formula, space group, method, result
cubic GaZnPdRh, F-43m, r2SCAN, unscreened Drude ħω_p 5.93 eV; lowest plasmon excitation energy 14.02 eV; −Re(ε)/Im(ε) at a wavelength of 633 nm 0.11; opaque-surface solar absorptance α_sol 41 %; luminous transmittance of a 10 nm thick film 32 %; average interband ε₂ between 800 and 2500 nm 19
tetragonal Ag2Ba4N, I4/mmm, r2SCAN, width of the hyperbolic region 0.07 eV; average interband ε₂ between 800 and 2500 nm 16
orthorhombic Zn9Pt2Sc3, Immm, r2SCAN, mean Sc Bader volume 12.0 Å^3; mean Pt Bader volume 23.2 Å^3; mean Zn Bader volume 15.8 Å^3
Ti2PS10, P21212, HSE06, calculated electronic band gap 1.72 eV
TiTa6Ru5, Cmmm, r2SCAN, mean Ti Bader volume 10.4 Å^3; mean Ta Bader volume 14.4 Å^3; mean Ru Bader volume 18.4 Å^3
cubic BiIrMg, F-43m, r2SCAN, nearest-neighbour Ir–Bi distance 2.77 Å; nearest-neighbour Mg–Ir distance 2.77 Å
rhombohedral Pt2CoSc4, R-3m, r2SCAN, formation energy -0.91 eV/atom
trigonal FeK2S2F, P-3m1, r2SCAN, electron effective mass m* 4.30 m_e
TiNiGa, P63/mmc, r2SCAN, modulus of rigidity (G) 73.3 GPa; Young's modulus 190 GPa; transverse contraction ratio 0.30; crystal density 7.19 g/cc; inverse volume compressibility 151 GPa; A_U 0.25
monoclinic C7H15F6N2O2P, P2_1, r2SCAN, non-SOC r2SCAN band gap 5.29 eV
tetragonal AuSc2Ge2, P4/mbm, r2SCAN, average interband ε₂ between 800 and 2500 nm 23
tetragonal NiCoFe2N, P4/mmm, r2SCAN, magnetic moment at the Fe site 2.59 μ_B; magnetic moment at the Co site 2.07 μ_B; magnetic moment at the Ni site 0.36 μ_B; magnetic moment at the N site 0.06 μ_B